ruthenium monosilicide (No. 221), free-standing 0.57 nm diameter [100] nanowire, 6 atoms per repeat, as Ru3Si3 by PBEsol on rescaled r2SCAN geometries (remark: this method missed its lab check on elements' work functions) -> Φ 4.20 eV
platinum (No. 225), free-standing 0.63 nm diameter [100] nanowire, 8 atoms per repeat by PBEsol (remark: this method missed its lab check on elements' work functions) -> Φ 5.26 eV
copper (No. 225), free-standing 1.68 nm diameter [100] nanowire, 69 atoms per repeat by r²SCAN (remark: this method missed its lab check on elements' work functions) -> Φ 4.30 eV
adlayer of RhCp on Si-terminated MnP-type RhSi(011) (axes b < a < c), 1.58 nm² cell by rev-vdW-DF2 (remark: the surface itself rearranges) -> work function at a coverage of 4.4 per nm² 4.12 eV, average net Bader charge on each adsorbate at 4.4 nm^-2 -0.42 e
NH2-covered Si/Ti-terminated C54-TiSi2(131) (a < b < c setting), 1.11 nm² cell by rev-vdW-DF2 (remark: the surface itself rearranges; at best metastable in rev-vdW-DF2) -> work function at a coverage of 14.5 per nm² 2.60 eV, average net Bader charge on each adsorbate at 14.5 nm^-2 -0.74 e
Rh (Fm-3m), free-standing 2.29 nm thick (110) film, 17 atomic layers by r²SCAN (remark: this method missed its lab check on elements' work functions; magnetic here, unlike the bulk, perhaps spuriously) -> Φ 4.51 eV
I* adlayer on Si-terminated ZrSi2(021) (cell axes c < a < b), 0.92 nm² cell by rev-vdW-DF2 (remark: the surface itself rearranges; at best metastable in rev-vdW-DF2) -> work function at a coverage of 7.6 per nm² 4.88 eV, average net Bader charge on each adsorbate at 7.6 nm^-2 -0.38 e
single Cr atom on free-standing monolayer 1H-TaS2 with one S of the top layer substituted by O, where it lands from above, in a periodic sheet of 48 atoms by rev-vdW-DF2 -> WF, atom side 5.64 eV
Mo (Im-3m), free-standing 2.23 nm thick (110) film, 10 atomic layers by PBEsol on rescaled r2SCAN geometries (remark: this method missed its lab check on elements' work functions) -> Φ 4.66 eV
adsorbed CN on the (10-15) surface of ruthenium, 1.35 nm² cell by rev-vdW-DF2 (remark: the surface itself rearranges; a forced packing, past saturation) -> work function at a coverage of 17.7 per nm² 9.22 eV, average net Bader charge on each adsorbate at 17.7 nm^-2 -0.48 e
single Re atom on unsupported graphene with one V_C point defect, where it lands, in a periodic sheet of 71 atoms by r2SCAN+rVV10 -> WF, atom side 3.71 eV
pseudomorphic Zr overlayer on W(100), 3 monolayers by r2SCAN+rVV10 (remark: the slab's magnetism may be an artefact) -> electron work function 4.08 eV, shortest distance between the first layer and substrate W atoms 2.91 Å, mean Bader charge per first-layer atom 0.78 e, abs(m_s) per atom in the topmost layer, Hirshfeld partitioning 0.58 μB, first moment of the top layer's d-projected DOS relative to E_F 1.46 eV
single W adatom on free-standing pristine graphene, where it lands, in a periodic sheet of 72 atoms by r2SCAN+rVV10 -> WF, atom side 4.15 eV
bare TiN(100) slab, inhibitor layer of butylphosphonic acid (bound by BuPO3H2 → PC4H10O3* + ½ H2), 1.78 nm² cell, 0.6 molecules per nm² by r2SCAN+rVV10 (remark: its electronic state is in doubt) -> workfunction 2.83 eV
CO(ads) on δ-Ni2Si(100), Ni termination, axes chosen so that b < a < c, 1.05 nm² cell by rev-vdW-DF2 (remark: the surface itself rearranges; a forced packing, past saturation) -> work function at a coverage of 13.4 per nm² 5.78 eV, average net Bader charge on each adsorbate at 13.4 nm^-2 -0.25 e, work function at a coverage of 14.3 per nm² 5.85 eV, average net Bader charge on each adsorbate at 14.3 nm^-2 -0.27 e
pseudomorphic Fe/TaC(100) with a clean substrate surface, 2 monolayers by r2SCAN+rVV10 -> electron work function 3.80 eV, shortest distance between the first layer and substrate C atoms 1.92 Å, mean Bader charge per first-layer atom 0.03 e, abs(m_s) per atom in the topmost layer, Hirshfeld partitioning 3.21 μB, first moment of the top layer's d-projected DOS relative to E_F -1.41 eV
RuAl (Pm-3m), free-standing 1.48 nm thick (110) film, 7 atomic layers by r²SCAN (remark: this method missed its lab check on elements' work functions; magnetic here, unlike the bulk, perhaps spuriously) -> Φ 4.78 eV
bare Ni(100) following sulfur adsorption, 4.2 × 10¹⁴ cm⁻² S added, 0.96 nm² cell by r2SCAN+rVV10 (remark: this method missed its lab check on level shifts) -> electron work function 5.33 eV, change in surface work function compared with the surface before modification 0.27 eV
WSi2 (I4/mmm), free-standing 0.48 nm diameter [110] nanowire, 6 atoms per repeat, as W2Si4 by RPBE on rescaled r2SCAN geometries (remark: this method missed its lab check on elements' work functions; partly reconstructed from the ideal cut; run without spin, though it may be magnetic) -> Φ 4.39 eV
adsorbed (CH3)3CN on the (110) surface of tungsten, 1.78 nm² cell by rev-vdW-DF2 -> work function at a coverage of 2.2 per nm² 3.77 eV, average net Bader charge on each adsorbate at 2.2 nm^-2 -0.99 e, work function at a coverage of 2.8 per nm² 3.56 eV, average net Bader charge on each adsorbate at 2.8 nm^-2 -0.99 e, work function at a coverage of 3.4 per nm² 3.37 eV, average net Bader charge on each adsorbate at 3.4 nm^-2 -1.00 e
pseudomorphic Nb overlayer on Pd(100), 3 monolayers by r2SCAN+rVV10 (remark: the program warned about an electronic state; the slab's magnetism may be an artefact) -> electron work function 4.72 eV, shortest distance between the first layer and substrate Pd atoms 2.80 Å, mean Bader charge per first-layer atom 0.47 e, abs(m_s) per atom in the topmost layer, Hirshfeld partitioning 0.01 μB, first moment of the top layer's d-projected DOS relative to E_F 0.87 eV
overlayer of OH on the N-terminated (10-11) surface of ε-TaN, 1.12 nm² cell by rev-vdW-DF2 -> work function at a coverage of 7.1 per nm² 3.93 eV, average net Bader charge on each adsorbate at 7.1 nm^-2 -0.62 e, work function at a coverage of 8.9 per nm² 4.27 eV, average net Bader charge on each adsorbate at 8.9 nm^-2 -0.62 e, work function at a coverage of 10.7 per nm² 4.62 eV, average net Bader charge on each adsorbate at 10.7 nm^-2 -0.60 e
bare Al(111) following chlorine adsorption, 10.9 × 10¹⁴ cm⁻² Cl added, 0.83 nm² cell by RPBE//r2SCAN+rVV10 (remark: a rebuilt layer, which a real surface needn't reach; r2SCAN+rVV10 missed its lab check on level shifts) -> electron work function 5.58 eV, change in surface work function compared with the surface before modification 1.56 eV
overlayer of N(CH3)2 on Si-terminated Mo5Si3(110), 1.01 nm² cell by rev-vdW-DF2 -> work function at a coverage of 1.0 per nm² 4.40 eV, average net Bader charge on each adsorbate at 1.0 nm^-2 -0.43 e, work function at a coverage of 2.0 per nm² 4.01 eV, average net Bader charge on each adsorbate at 2.0 nm^-2 -0.45 e, work function at a coverage of 3.0 per nm² 3.73 eV, average net Bader charge on each adsorbate at 3.0 nm^-2 -0.64 e